First-principles data

MnCoZn2 [Immm, No. 71] by r2SCAN, at 300 K with vibrations -> volume at 300 K with vibrations by r2SCAN 13.02 Å³ per atom
cinnabar HgTe [P3_121, No. 152] by r2SCAN -> density 8.32 g/cm³, energy above competing phases 34 meV/atom, cohesive energy 1.53 eV/atom [experiment: HgTe (F-43m): density = 8.17 g/cm³, cohesive energy = 295 kJ/mol (heats of formation)]
Ba6Gd2Te3O18 [P-3] by r2SCAN -> density 6.61 g/cm³, energy above competing phases 18 meV/atom, cohesive energy 5.29 eV/atom
Ge5Te4I [I4/mmm, No. 139] by r2SCAN+rVV10 -> plasma frequency along a 4.12 eV, plasma frequency along b 4.12 eV, plasma frequency along c 3.01 eV, highest plasma frequency of any direction 4.12 eV
SrBrF5 [P2_1/m, No. 11] by PBE0 (remark: without LO-TO splitting) -> highest zone-center phonon frequency 650 cm⁻¹
Cd2SbAs [Pca2_1, No. 29] by r2SCAN+rVV10 -> density 6.71 g/cm³, energy above competing phases 2 meV/atom, cohesive energy 2.24 eV/atom
Sc3O4 [Fd-3m, No. 227] by r2SCAN -> width of the clear window above the lowest plasmon 3.58 eV, width of the hyperbolic range of photon energy 0.00 eV, chroma C* 46, lightness L* 23, redness a* 46, yellowness b* -1
La6Mg23Bi [Fm-3m, No. 225] by r2SCAN -> volume 26.6 Å³ per atom
Pt2Be2In [I4/mmm, No. 139] by r2SCAN -> volume 14.4 Å³ per atom
CaIn5Pb2 (001) surface [P4/mmm, No. 123] by r2SCAN -> work function 3.74 eV
Ti2GaGe3 [C2] by r2SCAN -> volume 15.9 Å³ per atom
ZnHfO3 [R-3c, No. 167] by r2SCAN+rVV10 -> bulk modulus 208 GPa
BAsO3 [R3c, No. 161] by r2SCAN -> volume 13.8 Å³ per atom
Ac2InN3 [Pnma, No. 62] by r2SCAN -> net magnetic moment 0.00 μB per atom
CuAsTeSe [P2_1/c, No. 14], temperature: 600, bands: hse06, carriers: holes, doping: 19 by AMSET without the carriers' screening of phonons (r2SCAN's bands fitted to HSE06's, with spin-orbit coupling) -> share of polar phonons in the pure crystal's scattering of holes at 600 K 76 %, rate at which polar phonons scatter holes in the pure crystal at 600 K 27.3 per ps, Seebeck coefficient with 10¹⁹ holes per cm³ at 600 K by AMSET 311 μV/K
HfGaSb (111) surface [Fdd2, No. 43] by r2SCAN+rVV10 -> surface energy 1.33 J/m²
Sr3SnI2 [Fddd, No. 70] by r2SCAN+rVV10 -> computed band gap 0.53 eV
Rh5SnSi2 [I4/mcm, No. 140] by PBEsol -> highest zone-centre line's slope with pressure 1.33 cm⁻¹ per GPa, highest zone-centre line's Grüneisen parameter 0.60, highest Raman-active line's slope with pressure 1.33 cm⁻¹ per GPa, least Grüneisen parameter of a zone-centre line above 50 cm⁻¹ -2.87, bulk modulus under hydrostatic pressure 195 GPa, highest vibration at Γ, without the longitudinal shift 434 cm⁻¹
AuPo2Te3 [Cmcm] by LDA -> density 9.38 g/cm³, energy above competing phases 55 meV/atom, states at Fermi level 0.57 per eV per atom
Co3Si4O10Cl2 [P-1, No. 2] by r2SCAN+U+rVV10 -> density 3.77 g/cm³
ZnAl3As3Se [Pmn21] by HSEsol -> electronic permittivity 7.73, lowest optical vibration at Γ 60 cm⁻¹, highest vibration at Γ, with the longitudinal shift 410 cm⁻¹
CaCu2O3 [Pmmn, No. 59] by r2SCAN+U+rVV10 -> bulk modulus 58 GPa
Cu2B2Se3S [C2] by ensemble Monte Carlo (on r2SCAN's valleys corrected by HSE06) -> drift velocity of electrons at 100 kV/cm 1.14 10⁷ cm/s
MgCoGe [P4/nmm, No. 129] by r2SCAN -> phonon-limited resistivity at 300 K along the best direction in r2SCAN 15.64 μΩ cm, ratio of the highest to the lowest resistivity by direction in r2SCAN 1.15, phonon-limited resistivity at 77 K by Ziman's formula in r2SCAN 2.57 μΩ cm, rise of the phonon-limited resistivity with temperature at 300 K in r2SCAN 0.366 % per K, Drude lifetime of the electrons at 300 K in r2SCAN 13.8 fs, plasma energy in r2SCAN 4.55 eV
Na2SnGeBr6 (01-12) surface [R3, No. 146] by r2SCAN+rVV10 -> surface energy 0.16 J/m²
ScFeCo2 [Fm-3m], (331) surface by r2SCAN -> work function 3.78 eV
Nb5Ga2Si [I4/mcm, No. 140], spin-orbit: if heavy by r2SCAN -> resistivity at 300 K of a square wire 8 nm wide in r2SCAN, with any correction for spin-orbit coupling 55.0 μΩ cm
Rb2SnSiTe4 [P21/c] by r2SCAN+rVV10 -> volume 37.4 Å³ per atom
Hf2Ir5Be2In [P4/mbm, No. 127] by r2SCAN -> bulk modulus 238 GPa
Tb5YN4 [P-3m1], element: Y by PBEsol, harmonic -> root-mean-square displacement of Y along one axis at 298 K by PBEsol 0.111 Å
Ti2CN [R-3m, No. 166] by r2SCAN -> spread of the superconducting gap over the Fermi surface in r2SCAN, with any correction for spin-orbit coupling 56 %, London penetration depth without defects in r2SCAN, with any correction for spin-orbit coupling 38 nm, coherence length without defects in r2SCAN, with any correction for spin-orbit coupling 320 nm, product of λ and the phonons' mean square energy in r2SCAN, with any correction for spin-orbit coupling 1208 meV², logarithmic mean energy of the phonons that couple in r2SCAN, with any correction for spin-orbit coupling 42.9 meV, thermodynamic critical field at 0 K 21 mT
LiAg3 [I4/mmm], spin-orbit: if heavy by r2SCAN -> phonon-limited resistivity at 300 K along the best direction in r2SCAN, with any correction for spin-orbit coupling 3.55 μΩ cm, ratio of the highest to the lowest resistivity by direction in r2SCAN, with any correction for spin-orbit coupling 1.09, phonon-limited resistivity at 77 K by Ziman's formula in r2SCAN, with any correction for spin-orbit coupling 0.65 μΩ cm, rise of the phonon-limited resistivity with temperature at 300 K in r2SCAN, with any correction for spin-orbit coupling 0.363 % per K, Drude lifetime of the electrons at 300 K 21.5 fs, plasma energy in r2SCAN 7.78 eV